Simulation summary

crystal & symmetry & case & method & mean density of states in a window of roughly ±0.4 eV centred on E$_{F}$ [states/eV per atom] & spin polarisation near the Fermi level [%] & max. atomic spin moment m$_{s}$ [μB] \\
\hline
NiAs-type chromium antimonide(11-20) slab & P6$_{3}$/mmc, no. 194 & 6.0-Å-thick slab & PBE & 0.664 & 26.65 & 3.294 \\